AgGaTe2 [P-4m2] was studied in r2SCAN+rVV10, where its formation enthalpy equals -0.27 eV per atom. Measurements on AgGaTe2 (I-42d) find a formation enthalpy of -119.6 kJ/mol (298 K, EMF). h-YFeO3 [#185] was studied in r2SCAN+U, where its formation enthalpy equals -2.85 eV per atom. Within DFT-r2SCAN, Ti2Cd2O [#164] is found to have a formation enthalpy of -1.10 eV per atom. Within DFT-r2SCAN, LaRu2P2 [#11] is found to have a formation enthalpy of -1.12 eV per atom. Within r2SCAN+rVV10, Sn31MoSe32 [#8] is found to have a formation enthalpy of -0.44 eV per atom. Ni3Al2Te [#166] was studied in DFT-r2SCAN, where its formation enthalpy equals -0.42 eV per atom. CaYNi4Si4 [#99] was studied in DFT-r2SCAN, where its formation enthalpy equals -0.75 eV per atom. TiWMn2Fe2Si2 [I-42d] was studied in DFT-r2SCAN, where its formation enthalpy equals -0.30 eV per atom. Cr2WMo2O12 [#60] was studied in DFT-r2SCAN, where its formation enthalpy equals -2.25 eV per atom. Within DFT-r2SCAN, La2GaAlO6 [#148] is found to have a formation enthalpy of -3.29 eV per atom. Within HSE06+D3, GaTe [#160] is found to have a formation enthalpy of -0.40 eV per atom. In the lab, GaTe (C2/m) shows a formation enthalpy of -78.8 kJ/mol (298 K, calorimetry). Within r2SCAN+U+rVV10, CsCu3O4 [#123] is found to have a formation enthalpy of -0.90 eV per atom. NbGe2 [#62] was studied in DFT (LDA), where its formation enthalpy equals -0.33 eV per atom. In the lab, NbGe2 (P6222) shows a formation enthalpy of -20.8 kcal/mol (298 K). Within DFT-PBEsol, TaMo4C5 [#194] is found to have a formation enthalpy of -0.27 eV per atom. BaCdThTe4 [#40] was studied in r2SCAN+rVV10, where its formation enthalpy equals -1.22 eV per atom. Within DFT-r2SCAN, Ti2Co3Ni3 [#187] is found to have a formation enthalpy of -0.28 eV per atom. Within DFT-r2SCAN, Cd4Ta2O9 [#14] is found to have a formation enthalpy of -2.15 eV per atom. TaMnSb [#216] was studied in DFT-r2SCAN, where its formation enthalpy equals -0.04 eV per atom. Within r2SCAN+rVV10, PdAlTe4 [#10] is found to have a formation enthalpy of -0.35 eV per atom. Sc6Os6Ga17 [#225] was studied in DFT-r2SCAN, where its formation enthalpy equals -0.49 eV per atom. BaZrN2 [P4/nmm] was studied in HSEsol, where its formation enthalpy equals -1.48 eV per atom. Bi4Ge6O17Se [#1] was studied in r2SCANh, where its formation enthalpy equals -1.55 eV per atom. Within r2SCAN+rVV10, Bi2CdZnO4BrCl [#6] is found to have a formation enthalpy of -1.39 eV per atom. (NO2)8Cu(PF6)7F6 [#65] was studied in HSE06+D3, where its formation enthalpy equals -1.73 eV per atom. HfCo5 [#216] was studied in DFT-r2SCAN, where its formation enthalpy equals -0.12 eV per atom. Within r2SCAN+U, Al3VO6 [#33] is found to have a formation enthalpy of -3.14 eV per atom. Al3PSe3 [Pmm2] was studied in r2SCAN+rVV10, where its formation enthalpy equals -0.91 eV per atom. HfTi2CN2 [#164] was studied in DFT-r2SCAN, where its formation enthalpy equals -1.64 eV per atom. Within r2SCAN+U, ZnNi12O6(OH)10F4 [#12] is found to have a formation enthalpy of -1.36 eV per atom. Within DFT-r2SCAN, Dy3NpO8 [#139] is found to have a formation enthalpy of -3.51 eV per atom. Within r2SCANh, Na2AuAs [Cmcm] is found to have a formation enthalpy of -0.60 eV per atom. Ni2PtSi6 [C2/c] was studied in DFT-r2SCAN, where its formation enthalpy equals -0.36 eV per atom.